Simulation summary

Formula, Space group, Case, Functional, Remark, Effective carrier density derived from the magnitude of the averaged Hall coefficient at 295 K [×10²² cm⁻³], Ratio of Hall mobility to mean free path (in nm) at 295 K [cm2/V·s]
tetragonal BaPdSi₃, #107, relaxed using the r2SCAN functional, LAK + Boltzmann transport with a constant mean free path, the same calculation in r2SCAN missed its lab check, 63.0, 0.0643
Au2HfAl, Fm-3m, r2SCAN structure, PBEsol + Boltzmann transport with a constant mean free path, the same calculation in r2SCAN missed its lab check; the lattice has imaginary phonons at 295 K in one or more functionals, 1.77, 2.62
CsCl-type MgPd, #221, relaxed using the r2SCAN functional, r2SCAN + Boltzmann transport with a constant mean free path, this method missed its lab check; the lattice has imaginary phonons at 295 K in one or more functionals, 11.0, 0.709
monoclinic Li₄Ba₃Sn₈, #12, "crystal structure from r²SCAN, cell edges b, c, a in order of increasing length", HSE06 + Boltzmann transport with a constant mean free path, the same calculation in r2SCAN missed its lab check; so anisotropic that a polycrystal's value can lie far from the mean, 0.126, 4.84
CaNiH3, Pm-3m, r2SCAN structure, HSE06 + Boltzmann transport with a constant mean free path, the same calculation in r2SCAN missed its lab check, 3.92, 1.17
orthorhombic SrAu₂, #74, "structure optimized with r2SCAN, axes chosen so that c > b > a", r2SCAN + Boltzmann transport with a constant mean free path, this method missed its lab check, 2.06, 1.55
tetragonal Ca₂SnGe₂, #127, relaxed using the r2SCAN functional, r2SCAN + Boltzmann transport with a constant mean free path, "this method missed its lab check; the bands' parts of the mean Hall coefficient nearly cancel, so unequal scattering could change even its sign", 3.33, 0.955
rhombohedral BaPb₃, #166, relaxed using the r2SCAN functional, r2SCAN+SOC + Boltzmann transport with a constant mean free path, the same calculation in r2SCAN missed its lab check; so anisotropic that a polycrystal's value can lie far from the mean, 1.32, 1.46
tetragonal W₂B, #140, relaxed using the r2SCAN functional, LAK + Boltzmann transport with a constant mean free path, the same calculation in r2SCAN missed its lab check; the lattice has imaginary phonons at 295 K in one or more functionals, 3.14, 2.28
Mg2Ni3P, R-3m, r2SCAN structure, LAK + Boltzmann transport with a constant mean free path, the same calculation in r2SCAN missed its lab check; so anisotropic that a polycrystal's value can lie far from the mean, 1.74, 3.35
Sb, Pm-3m, r2SCAN structure, LAK + Boltzmann transport with a constant mean free path, "the same calculation in r2SCAN missed its lab check; without dispersion, so weakly bound layers or chains may lie too far apart; the lattice has imaginary phonons at 295 K in one or more functionals", 24.8, 0.338
half-Heusler LiInSn, F-43m, r2SCAN structure, r2SCAN+SOC + Boltzmann transport with a constant mean free path, "the same calculation in r2SCAN missed its lab check; its Fermi surface is small, so slight doping could change this greatly", 0.0393, 8.19